First-principles data

1. Co3In2 [P-3m1]: vdW-DF-cx (remark: not the ground state) formation energy 0.2 eV/atom
2. HfCu [Pm-3m]: AM05 density of states within about 0.2 eV of the Fermi level 1.466 states/eV per atom, mean Fermi velocity 2.597 10⁵ m/s, elastic constant C12 141.2 GPa
3. CaH2O2, sheet: PET-OMat-S (machine-learned potential) lowest optical phonon at the zone centre (negative if imaginary) 237.2 cm⁻¹
4. ZnSnO3 [R32]: PBE+D3(BJ) (remark: without LO-TO splitting) highest zone-center phonon 608 cm-1